Calculated properties

HSEsol gives neutral antisite vanadium on the Fe sublattice in V2FeGa (Ama2, No. 40) (32-site supercell) a density of states N(E) averaged over approximately E_F ± 0.4 eV of 0.459 states/eV per atom.

DFT (r2SCAN) gives a neutral Ta monovacancy (site 3 of 3) in Ta7Nb9 (Pm-3m, No. 221) (32-site supercell) a density of states N(E) averaged over approximately E_F ± 0.4 eV of 1.154 states/eV per atom.

DFT-PBEsol predicts that an Au dopant on a Mg site in SrMg2In9 (P4/mmm, No. 123) (1/8 substitution) has a density of states N(E) averaged over approximately E_F ± 0.4 eV of 0.423 states/eV per atom.

DFT-PBEsol gives a Ge dopant on a Si site in Ta5B2Si (Fmmm, No. 69) (1/4 substitution) a density of states N(E) averaged over approximately E_F ± 0.4 eV of 0.340 states/eV per atom.

DFT (r2SCAN) predicts that Ni substituting for Au (site 1 of 2) in VAu3 (I4/mmm) (1 in 24) has a density of states N(E) averaged over approximately E_F ± 0.4 eV of 0.699 states/eV per atom, a spin polarisation in the vicinity of the Fermi level of -1.60 %, a total magnetization of the cell of 0.316 μ_B and a maximum site-projected spin moment of 2.582 μ_B.

DFT (r2SCAN) predicts that a vanadium dopant on a Ti site (8-fold site) in hexagonal Ti5Si3 (1/30 substitution) has a density of states N(E) averaged over approximately E_F ± 0.4 eV of 0.631 states/eV per atom.

DFT (r2SCAN) gives Au substituting for Ti in anti-CdI2-type Ti2O (P-3m1) (5.56% Au) a density of states N(E) averaged over approximately E_F ± 0.4 eV of 0.446 states/eV per atom.

DFT (r2SCAN) gives a Pt dopant on a Pd site in PdSn4 (C2/m, No. 12) (1/6 substitution) a density of states N(E) averaged over approximately E_F ± 0.4 eV of 0.422 states/eV per atom.

HSE12s gives a neutral Ge vacancy in Ta5BGe3 (P63/mcm) (36-atom cell) a density of states N(E) averaged over approximately E_F ± 0.4 eV of 0.340 states/eV per atom.

rev-vdW-DF2 gives a Cd dopant on a Ca site in CaMgY2Au4 (R-3m, No. 166) (1/4 substitution) a density of states N(E) averaged over approximately E_F ± 0.4 eV of 0.555 states/eV per atom.

DFT-PBEsol predicts that neutral interstitial La in LaPd4Zn (Cmmm, No. 65) (36-site supercell) has a density of states N(E) averaged over approximately E_F ± 0.4 eV of 0.393 states/eV per atom.

r²SCAN+D4 gives a neutral Sr monovacancy in Sr2Ag5Ga3 (P-4m2, No. 115) (30-site supercell) a density of states N(E) averaged over approximately E_F ± 0.4 eV of 0.336 states/eV per atom.

r²SCAN-L predicts that a Hf dopant on a Zr site in ZrPd6In (P4/mmm, No. 123) (1/4 substitution) (remark: doubtful: the average over energy may be far from the value at the Fermi level itself, and can even change the other way) has a density of states N(E) averaged over approximately E_F ± 0.4 eV of 0.399 states/eV per atom.

DFT (r2SCAN) predicts that Ta2Fe3Co (R-3m) has a density of states N(E) averaged over approximately E_F ± 0.4 eV of 1.085 states/eV per atom, a spin polarisation in the vicinity of the Fermi level of 9.25 % and a maximum site-projected spin moment of 2.493 μ_B.

r²SCAN+D3(BJ) gives a Mo dopant on a W site (next to 6 Te) in W2V2S5Te3 (P3m1, No. 156) (1/6 substitution) a density of states N(E) averaged over approximately E_F ± 0.4 eV of 0.266 states/eV per atom, a spin polarisation in the vicinity of the Fermi level of -7.66 %, a total magnetization of the cell of 5.888 μ_B and a maximum site-projected spin moment of 1.107 μ_B.

DFT (r2SCAN) predicts that CaYS2 (P63/mmc) has a density of states N(E) averaged over approximately E_F ± 0.4 eV of 0.338 states/eV per atom.